Ce3Li4Se8 (R-3m, #166) by r2SCAN+rVV10 => density-of-states mass of conduction electrons 19 m0, effective density of states at the conduction band edge at room temperature 2.1e+21 cm^-3, CB1–CB2 separation 0.01 eV, hole effective mass mp* 1.2 m0, hole density-of-states effective mass 2.8 m0, valence band effective density of states Nv at room temperature 1.2e+20 cm^-3
PdNi3K2F12 (R-3m, #166) by r2SCAN+U => density-of-states mass of conduction electrons 13 m0, effective density of states at the conduction band edge at room temperature 1.2e+21 cm^-3, splitting between the lowest CB and the next like-spin CB 0.00 eV, opposite-spin CB edge relative to the overall CB minimum 0.02 eV, hole effective mass mp* 2.9 m0, hole density-of-states effective mass 2.9 m0